DFT results

crystal & symmetry & system & functional & E_vac − E_CBM [eV] \\
\hline
RbK4F5 & C2/m & (110) surface, 10.8 Å slab & LDA & 1.32 \\